r2SCAN+SOC run on BaYIn2 (space group P4/mmm), Sr substituting for Ba, 1 in 8 finished: substitution energy = 0.11 eV
r²SCAN run on monoclinic Bi₃PS₃ (space group P2₁/m), (010) surface plane, 4.1 Å thick film finished: electron affinity χ = 4.10 eV
r²SCAN run on orthorhombic Ca₂Ni₄AlGa₃ (space group C222) (remark: doubtful: it includes the strain energy of another functional's geometry) finished: formation enthalpy = -0.39 eV/atom
LDA run on orthorhombic Rh₂Sb (space group Pnma), neutral missing Sb atom (v_Sb), calculated in a cell of 24 atoms finished: near-Fermi-level density of states (DOS, window half-width ≈ 0.4 eV) = 0.881 states/eV per atom